Simulation summary

## Bi4Sb2Te9 (space group C2/m), atomically thin sheet, 1 layer
LDA results
remark: doubtful: it includes the strain energy of another functional's geometry
formation energy from the elements: -0.11 eV atom⁻¹

## ZnSc2Se4 (space group Fd-3m)
PET-OMat-S (machine-learned potential) results
formation energy from the elements: -1.40 eV atom⁻¹